Lu4PbBaO8 (Amm2, orthorhombic), ε_biax = +3% in the (001) plane by r2SCAN meta-GGA -> V/N 15.3 Å^3/atom
AlGa3In4As8 (P-4m2, tetragonal) by PET-OMat-S (machine-learned potential) -> V/N 26.6 Å^3/atom